{"compound": "NbTaN2", "space_group": "Pmm2", "method": "PET-OMat-S (machine-learned potential)", "min. optical phonon freq. at Γ (imag. as negative) [cm-1]": 119.2}
{"compound": "LaY2", "space_group": "P-6m2", "method": "PET-OMat-S (machine-learned potential)", "min. optical phonon freq. at Γ (imag. as negative) [cm-1]": 31.55}
{"compound": "GaIn3Sb4", "space_group": "Cm", "method": "PET-OMat-S (machine-learned potential)", "min. optical phonon freq. at Γ (imag. as negative) [cm-1]": 24.97}
{"compound": "Y2LiNaSe4", "space_group": "C2/m", "method": "GGA-PBEsol", "min. optical phonon freq. at Γ (imag. as negative) [cm-1]": 80.54}